DFT results

r2SCAN+rVV10 gives polar orthorhombic (Pca21) ZrO2 (clamped to the polar phase's (101) plane at -1% biaxial strain, in its own lowest orientation) a mean Bader charge of Zr of 2.69 e and a mean Bader charge of O of -1.34 e.